We ran DFT-r2SCAN on a thin (100)-oriented layer of MnAu₃ (thickness ~8 Å, Cu replacing the outermost Au atoms) and found that its magnetic moment per atom is 1.11 μB per atom.

We ran DFT-PBEsol on a (010) slab of monoclinic Nb₂VSe₄ (space group No. 12) (3.4 Å thick layer) (remark: not the ground state) and found that its magnetic moment per atom is 0.40 μB per atom.

When the (11-20) surface of IrCo (space group P-6m2) (7.9 Å film) is calculated with HISS, the magnetic moment per atom is 1.50 μB per atom.

We ran LDA+SOC on the (11-20) surface of Cr2SbTe6 (space group P-31m) (3.5 Å film) (remark: not the ground state) and found that its magnetic moment per atom is 0.78 μB per atom.